[DFT (r2SCAN)] 4H-CSi in P63mc, pair made of vanadium replacing silicon and hydrogen at an interstitial site, 4H polytype, charge +1, C1 but nearly Cs symmetry: bond length H-C (at the defect) = 1.095 Å, net spin moment = 1 μB